Calculated properties

We ran PET-OMat-S (machine-learned potential) on orthorhombic Ga₅AlP₃As₃ (space group Pmm2) (-2% uniaxial strain along [001]) and found that its mean atomic volume is 22.1 Å³ per atom.
We ran PBEsol on GeSi2O6 (space group C222) (-1% biaxial strain in the (100) plane) and found that its strain-induced change in total energy is 1.608 meV per atom and its mean in-plane stress (negative in compression) is -1.585 GPa.
When RuCoNiSi6 (space group I4mm) is calculated with rVV10, the calculated energy gap is 0.00 eV.
When tetragonal CuPt₂O₃ (space group I4/mmm) is calculated with PBE, the electronic DOS in a window of about ±0.2 eV centered on the Fermi energy is 0.582 states/eV per atom.